| Compound | Symmetry | Case | Method | Remark | Result |
|---|---|---|---|---|---|
| wurtzite GaN | P63mc | Fe on Ga's site next to interstitial F | HSE | Fe_Ga–F_i(+1) can rearrange into a lower defect; Fe_Ga–F_i can rearrange into a lower defect; F_i can rearrange into a lower defect | binding energy of the complex for Fe_Ga (q = 0) + F_i (q = +1) → (Fe_Ga-F_i) (q = +1) (isolated defects minus complex) -0.14 eV |
| tetragonal B2CS | I-42d, tetragonal | aluminum at the carbon position | r2SCAN with HSE06 band edges | - | emission FWHM at 300 K for hole capture in charge state -1 0.36 eV |
| tetragonal ordered Mg0.2Cd0.8S | I-4, tetragonal | sulfur antisite on the cadmium site | r2SCAN+rVV10 with HSE06 band edges | - | emission FWHM at 300 K for hole capture in charge state -1 0.50 eV |
| MgCd2S3 | Imm2 | interstitial H, in the growth that favours it most | r2SCAN with HSE06 band edges | - | formation energy with the Fermi level at midgap 1.39 eV |
| MnP-type nickel monosilicide | Pnma, orthorhombic | isolated Pt impurity | r²SCAN | it replaces Ni; with a chemical potential of -0.85 eV for the replaced atom | E_sol relative to the pure solute element -1.14 eV |
| Sc6RuZn5 | Cmmm | (001) surface, ending in 3 Sc over RuZn2 and, on the other side, ending in 3 Zn over 3 Sc | r²SCAN | - | surface energy averaged over both terminations 1.55 J/m^2; mean direction-averaged surface stress (tensile positive) 1.6 N/m |
| 4H-silicon carbide | P6_3mc, hexagonal | boron–beryllium defect pair (B_Si–Be_Si) | HSE | - | total magnetic moment in charge state 0 1 μ_B; total magnetic moment in charge state -1 0 μ_B; total magnetic moment in charge state -2 1 μ_B; total magnetic moment in charge state -3 0 μ_B |
| hexagonal boron nitride | - | boron–vacancy defect pair (B_N–V_N) | PBE0 | B_N–v_N(-1) has rearranged away from the named sites; B_N–v_N(-2) has rearranged away from the named sites | transition level ε(-/2-) measured from the VBM 5.51 eV |